Sn2SbTeSe3 [C2]; DFT (r2SCAN); lattice parameter a: 14.08 Å; unit cell dimension b: 8.327 Å; lattice parameter c: 9.937 Å; ρ: 5.716 g/cm3; average distance from each atom to its closest neighbor: 2.814 Å; β (conventional cell): 133.8 °
FeAl2B2 [P4/mbm]; hybrid DFT (HSE06); theoretical electronic band gap: 0.0 eV